DFT results

PET-OMAD-S+D3(BJ) (machine-learned potential) run on InGa2Al3As6 (P3m1, no. 156) finished: lowest optical phonon at the zone centre (negative if imaginary) = 30.57 cm⁻¹
r2SCAN run on LuSbO4 (P21/c, no. 14) (remark: without LO-TO splitting) finished: top optical phonon = 759 cm⁻¹
rMS-RPBEl run on TiRhCuGa (F-43m, no. 216), ε_biax = -2.4% in the (111) plane finished: density of states within about 0.2 eV of the Fermi level = 0.725 states/eV per atom, mean Fermi velocity = 3.105 10⁵ m/s, energy relative to the unstrained cell = 15.22 meV/atom, mean in-plane stress, positive in tension = -7.376 GPa
r2SCAN run on CuF3 (R-3c, no. 167), +2.4% (10-10) biaxial strain, out-of-plane dimension fixed finished: energy relative to the unstrained cell = 4.939 meV/atom, mean in-plane stress, positive in tension = 2.766 GPa
HSE06 run on Pt3Rh (Pm-3m, no. 221) finished: density of states within about 0.2 eV of the Fermi level = 1.365 states/eV per atom, mean Fermi velocity = 3.867 10⁵ m/s
PBEsol run on Fe2Co3Sn (P-3m1, no. 164), same cell size and shape as Fe2Co3Ge finished: density of states within about 0.2 eV of the Fermi level = 1.100 states/eV per atom, spin polarisation near the Fermi level = -66.75 %, largest spin moment on one atom = 2.676 μB
PBEsol run on Sr4SeTe3 (Cmmm, no. 65) finished: energy of formation = -1.81 eV per atom
vdW-DF3-opt1 run on Ba2SrPbS4 (P2/m) (remark: doubtful) finished: hole mass (harmonic mean over directions) = 0.569 m_e